Compound	Theory	Result
oxygen on a monolayer of Pt on Ir on Pt(111) at +0.5% strain	RPA (GPAW, free layers: 2, layers: 4)	O adsorption energy at 1/4 ML -1.04 eV; O adsorption energy from 1/4 to 1/2 ML -0.545 eV; O adsorption energy from 1/2 to 1 ML 0.267 eV
oxygen on a monolayer of Al on Ag(111) at -4.8% strain	PET-MAD (a learned potential)	O adsorption energy at 1/4 ML -5.27 eV; O adsorption energy from 1/4 to 1/2 ML -5.66 eV; O adsorption energy from 1/2 to 1 ML -6.34 eV; upright O vibration at 1/4 ML 423 cm⁻¹
chemisorbed O on 1 ML Mo/W(110) after dosing 3 L of O2 at 300 K	the mean of r²SCAN and BEEF-vdW	adsorption energy of the last O atoms -4.02 eV; mean O adsorption energy -4.15 eV
substitutional Se on Ge site 3, coordinated by 1 Ti, 2 Ge and 1 Si, in atomic layer 1 of the Si0.5Ge0.5/amorphous Ti0.33(Si,Ge)0.67 interface (sample 2)	r²SCAN (our DFT code, unrelaxed, k points: 4)	segregation energy from the bulk -1.75 eV; shift of the electron barrier -0.492 eV
a (11-22) grain boundary in Ru with S in hole 1 and its tight atom taken out	PET-MAD (a learned potential)	segregation energy per defect -1.07 eV; boundary energy 0.62 J/m²; excess volume 0.726 Å
a (11-24) grain boundary in Ru, second form	DFT (r2SCAN)	boundary energy 2.08 J/m²; excess volume 0.269 Å; specific resistance 0.7297 fΩ m²
insertion AlF + H3Sn–PH2 → H3Sn–AlF–PH2	CCSD(T) (PySCF, jul-cc-pV(D+d)Z)	binding energy of the complex 9.89 kJ/mol; insertion barrier 90.90 kJ/mol; reaction energy -81.30 kJ/mol
N hopping along Si⁰-Si¹⁺-S(for O) at a Si(111)/SiO2 interface, model A (entry 19: Si-Si 2.30 Å, Si-O-Si 135°)	PET-MAD (a learned potential)	formation energy relative to the atom in crystalline Si -1.73 eV; migration barrier 2.82 eV
Si migration along O-Si⁴⁺-O at the Si(001)/SiO2 interface under +6.0% strain (model A, around site 31, Si-O-Si angles 161° and 148°)	PET-MAD (a learned potential)	formation energy relative to the atom in crystalline Si 3.61 eV; energy change in the hop -0.589 eV
B substituting for Si in plane 2 (site 2, 4 Si neighbors) at the a-Ti0.50Si0.50/Si interface, sample 10	r²SCAN (VASP, relaxed)	segregation energy from the bulk -0.382 eV; shift of the electron barrier 0.350 eV; volume added by the dopant -11.5 Å³
oxygen chemisorbed on a one-atom-thick ruthenium overlayer on osmium on the (111) face of palladium at +4 percent strain	PET-MAD (a learned potential)	O adsorption energy at 1/4 ML -3.81 eV; O adsorption energy from 1/4 to 1/2 ML -3.39 eV; O adsorption energy from 1/2 to 1 ML -2.68 eV; upright O vibration at 1/4 ML 452 cm⁻¹
insertion GeH(NH2) + H3C–SiH3 → H3C–GeH(NH2)–SiH3	OrbMol (a learned potential, on PBE0 structures)	insertion barrier 132.73 kJ/mol; reaction energy -73.41 kJ/mol; singlet-triplet gap of the attacker 181.42 kJ/mol
Cu Σ13(320) GB with two S interstitials (sites 1 and 3)	PET-MAD (a learned potential)	segregation energy per defect -0.764 eV; excess volume 1.66 Å
oxygen on Pd(111) at -2.5% strain	PET-MAD (a learned potential)	O adsorption energy at 1/4 ML -2.09 eV; O adsorption energy from 1/4 to 1/2 ML -1.32 eV; O adsorption energy from 1/2 to 1 ML 0.189 eV; upright O vibration at 1/4 ML 486 cm⁻¹
a Σ17(530) grain boundary in Cu with C in hole 2 and O in hole 3 and C for its roomy atom	PET-MAD (a learned potential)	segregation energy per defect -0.969 eV; boundary energy -0.345 J/m²; excess volume 0.898 Å
a Σ13(320) grain boundary in Mo with its roomy atom taken out and S for its tight atom	PET-MAD (a learned potential)	segregation energy per defect -1.02 eV; excess volume 0.774 Å